compound  symmetry  system  method  remark  result
Sr$_2$MgGa$_3$Al$_4$  C222, #21  -  HSE06  -  DOS within ~0.4 eV of E$_F$ 0.218 states/eV per atom
Hf$_2$ZrPd$_9$  P4/mmm, #123  neutral zirconium antisite on the palladium site (site 3 of 4), 24-atom cell  PBEsol  doubtful: the average over energy may be far from the value at the Fermi level itself, and can even change the other way  DOS within ~0.4 eV of E$_F$ 0.376 states/eV per atom
FeCo4Ga3  P4/mmm  Os substituting for Fe, 1 in 4  PBEsol  -  DOS within ~0.4 eV of E$_F$ 0.669 states/eV per atom; spin polarization near the Fermi level -8.86 %; largest local magnetic moment (spin contribution) 2.778 μB
Rb2TcF6  P-3m1  neutral Rb interstitial, 27-atom cell  r²SCAN  doubtful: the average over energy may be far from the value at the Fermi level itself, and can even change the other way  DOS within ~0.4 eV of E$_F$ 0.897 states/eV per atom
ordered Hf$_{4.5}$Zr$_{6.5}$TaN$_{12}$  P31m, #157  close pair  r²SCAN  -  DOS within ~0.4 eV of E$_F$ 0.259 states/eV per atom
RhPdNi$_2$Ge$_2$  P4mm, #99  -  PBEsol  -  DOS within ~0.4 eV of E$_F$ 0.451 states/eV per atom
ScNbCo$_4$  F$\bar{4}$3m, #216  neutral niobium antisite on the scandium site, 24-atom cell  LDA  -  DOS within ~0.4 eV of E$_F$ 1.407 states/eV per atom; net spin magnetization integrated over the cell 0.001 μB; largest local magnetic moment (spin contribution) 0.000 μB
platinum sesquisulfide  R$\bar{3}$m, #166  neutral sulfur-site vacancy (site 3 of 3), 40-atom cell  r²SCAN  doubtful: the average over energy may be far from the value at the Fermi level itself, and can even change the other way  DOS within ~0.4 eV of E$_F$ 0.192 states/eV per atom
NbCrMo  Imma, #74  -  PBEsol  -  DOS within ~0.4 eV of E$_F$ 1.141 states/eV per atom; highest zone-center phonon frequency of the computed cell 388.5 cm^-1; E$_{mix}$ (ref. NbCr$_2$ and NbMo$_2$, both Fd$\bar{3}$m) 27.54 meV atom⁻¹
HfZr7C4N  R3m  -  PBEsol  doubtful: the average over energy may be far from the value at the Fermi level itself, and can even change the other way  DOS within ~0.4 eV of E$_F$ 0.386 states/eV per atom
La2VIr4Si3  P-4m2  -  OFR2  -  DOS within ~0.4 eV of E$_F$ 0.649 states/eV per atom; spin polarization near the Fermi level -5.36 %; largest local magnetic moment (spin contribution) 0.633 μB
Mn$_6$Ga$_5$  P6$_3$/mmc, #194  neutral gallium-site vacancy (next to 2 Ga and 6 Mn), 44-atom cell  PBEsol  -  DOS within ~0.4 eV of E$_F$ 0.765 states/eV per atom; spin polarization near the Fermi level 16.63 %; largest local magnetic moment (spin contribution) 2.478 μB
Ta$_2$Nb$_4$CN$_5$  C2/m, #12  -  LDA  -  DOS within ~0.4 eV of E$_F$ 0.290 states/eV per atom
LuB$_2$C$_2$  P4/mbm, #127  nitrogen at the carbon position, 25% N  rev-vdW-DF2  -  DOS within ~0.4 eV of E$_F$ 0.173 states/eV per atom
W$_2$MoSiC$_4$  P3m1, #156  germanium at the carbon position (next to 3 Mo and 1 W), 1 in 16  r²SCAN+SOC  -  DOS within ~0.4 eV of E$_F$ 0.429 states/eV per atom
TiCo$_2$Ni$_3$Al$_4$  P4mm, #99  zinc at the aluminum position (site 2 of 4), 25% Zn  HSE06  -  DOS within ~0.4 eV of E$_F$ 0.353 states/eV per atom
Zr$_6$CO  R32, #155  neutral zirconium-site vacancy (next to 2 C), 32-atom cell  r²SCAN  -  DOS within ~0.4 eV of E$_F$ 0.769 states/eV per atom
BaCaIrGa  R3m, #160  neutral gallium antisite on the iridium site, 28-atom cell  PBEsol  -  DOS within ~0.4 eV of E$_F$ 0.784 states/eV per atom
C54-titanium disilicide  -  vanadium at the titanium position, 1 in 12  HSE06  -  DOS within ~0.4 eV of E$_F$ 0.263 states/eV per atom
HfRu2FeC  P4/mmm  neutral Fe vacancy, 30-atom cell  optPBE-vdW  -  DOS within ~0.4 eV of E$_F$ 0.610 states/eV per atom; spin polarization near the Fermi level -2.04 %; net spin magnetization integrated over the cell 0.946 μB; largest local magnetic moment (spin contribution) 0.785 μB
SrAuAg  Pnma, #62  calcium at the strontium position, 1 in 8  r²SCAN  -  DOS within ~0.4 eV of E$_F$ 0.324 states/eV per atom
Mg$_2$FeCo$_3$  R$\bar{3}$m, #166  zinc at the cobalt position, 1 in 12  r²SCAN  -  DOS within ~0.4 eV of E$_F$ 0.645 states/eV per atom; spin polarization near the Fermi level -47.94 %; largest local magnetic moment (spin contribution) 2.710 μB
Si$_4$C$_3$Ge  Pmn2$_1$, #31  neutral silicon-site vacancy (next to 3 C and 1 Ge), 32-atom cell  r²SCAN  -  DOS within ~0.4 eV of E$_F$ 0.098 states/eV per atom
RuCo$_2$Al$_3$  P4/mmm, #123  -  PBEsol  -  DOS within ~0.4 eV of E$_F$ 0.522 states/eV per atom
Hf$_3$Co$_2$Zn$_3$  P31m, #157  neutral zinc-site vacancy, 24-atom cell  HSE06  -  DOS within ~0.4 eV of E$_F$ 0.477 states/eV per atom
SrMg2Pd  Cmcm  neutral Sr vacancy, 32-atom cell  BEEF-vdW  -  DOS within ~0.4 eV of E$_F$ 0.528 states/eV per atom
TaPt$_3$Se$_8$  P$\bar{3}$m1, #164  -  r²SCAN+D3(BJ)  -  DOS within ~0.4 eV of E$_F$ 0.221 states/eV per atom
ordered Ta$_{1.5}$Nb$_{0.5}$TiC$_3$  P3m1, #156  neutral titanium-site vacancy (site 1 of 2), 48-atom cell  r²SCAN+SOC  -  DOS within ~0.4 eV of E$_F$ 0.272 states/eV per atom
FeCo5Ga2  I4/mmm  Li substituting for Ga, 1 in 8  r²SCAN  -  DOS within ~0.4 eV of E$_F$ 0.519 states/eV per atom; spin polarization near the Fermi level -40.79 %; net spin magnetization integrated over the cell 43.14 μB; largest local magnetic moment (spin contribution) 3.047 μB
Ag$_2$ZnGeSe$_3$Te  Amm2, #38  -  PBEsol  -  DOS within ~0.4 eV of E$_F$ 0.284 states/eV per atom
Mg$_5$Zn$_2$In  Fmmm, #69  gold at the indium position, 1 in 4  PBEsol  -  DOS within ~0.4 eV of E$_F$ 0.357 states/eV per atom
Ca$_2$PtPdSn$_4$  Amm2, #38  -  revTPSS  -  DOS within ~0.4 eV of E$_F$ 0.347 states/eV per atom